Computed values

1. scheelite-type BaWO4: LAK length of lattice vector a 5.675 Å, cell parameter along the c axis 12.757 Å [lab value: a = 5.65, c = 12.725 Å (tetragonal)]